DFT results

HSE06 gives NaB2F7 (Pc) a computed minimum direct band gap of 10.50 eV.
PBE gives NaB3O5 (Cc) (no spin) a computed minimum direct band gap of 4.71 eV.
HSE06 predicts that K3Mg2PCl4 (R-3m) has a computed minimum direct band gap of 3.48 eV.
HSE06 gives GeHCl3 (Pnma) a computed minimum direct band gap of 6.37 eV.
HSE06 predicts that cubic Ca3AsN has a computed minimum direct band gap of 1.49 eV.
HSE06 gives Y2Be2O5 (P-1) a computed minimum direct band gap of 5.86 eV.
HSE06 gives CsCaAs (P4/nmm) a computed minimum direct band gap of 2.52 eV.
HSE06 predicts that Bi2MgTiO6 (P2_1/c) has a computed minimum direct band gap of 3.59 eV.